Within r²SCAN+rVV10, a Si atom (bonded to 2 H and 2 N, and to 4 Mo of the surface) of intact adsorbed SiH2(NHtBu)2 on pristine molybdenum (110) substrate (adsorbed at an areal density of 0.65/nm²) (remark: at best metastable, as a reacted form is lower) is found to have a Si-H bond distance of 1.68 Å, a Si-N bond distance of 1.80 Å, a shortest Si–Mo bond length to the surface of 2.49 Å, a longest Si–Mo bond length to the surface of 2.88 Å and a height above the topmost non-hydrogen atom of the adsorbate-free surface of 1.9 Å.
A Co-on-Si substitution (CoSi) in sinoite (Si2N2O) (charge -2, spin 3/2, about C1 symmetry, nucleus: Si with 1 O at 1.56 Å and 3 N at 1.74 to 1.75 Å, 3.13 Å from the atom with the most spin) was studied in DFT-HSE06, where its net unpaired spin inside the atomic Voronoi polyhedron equals 0.008 electrons, its integrated s spin density inside the atomic PAW sphere equals 0.002 electrons, its p-orbital spin population in the atom's PAW sphere equals 0.003 electrons and its N_d↑ − N_d↓ in the atom's PAW sphere equals 0.003 electrons.